* 2H-NbS₂, Ca_Nb defect, 1 out of 8: MACE-MPA-0 (machine-learned potential) (remark: doubtful: it includes the strain energy of another functional's geometry) substitution energy 1.41 eV